DFT results

Compound	Space group	System	Method	Bulk modulus [GPa]	observed
Ge2SnS3	P-3m1	-	PET-MAD-S 1.6 (machine-learned potential)	57	-
SnGe2SiSe8	P-4	-	MACE-MPA-0 (machine-learned potential)	16	-
SnBe2SiPAs3	P1	-	PET-OMat-S (machine-learned potential)	70	-
Au3Sc5	P4/mmm	-	DFT (r2SCAN)	85	-
Pt5Ag	P-62m	-	DFT-PBEsol	245	-
RbCl	Fm-3m	using the KCl cell parameters	vdW-DF2	38	unstrained RbCl (rock salt, Fm-3m): bulk modulus 15.58 GPa (298 K, isothermal, from single-crystal elastic constants, ultrasonic pulse)
Al4Rh3	R-3m	-	SevenNet-l3i5 (machine-learned potential)	158	-
D022-type AlNi3	-	-	DFT-PBEsol	202	AlNi3 (L1_2, Pm-3m): bulk modulus 173.9 GPa
Mg2CrN3	C2/c	-	DFT (r2SCAN)	159	-
AgSbSe	Pnma	-	PET-OMat-S (machine-learned potential)	36	-
CoPtGeSi	Pm	-	SevenNet-0 (machine-learned potential)	154	-
InSbSe2	R-3m	-	PET-OMat-S (machine-learned potential)	44	-
Ni4PtCo2Fe	Pmmm	-	EAM (force field)	182	-
SnNiRe	F-43m	-	PET-OMat-S (machine-learned potential)	149	-
InCo2Ti2	P4/mbm	-	MACE-MPA-0 (machine-learned potential)	129	-
SnHgCuLiTe4	I-4	-	SevenNet-0 (machine-learned potential)	31	-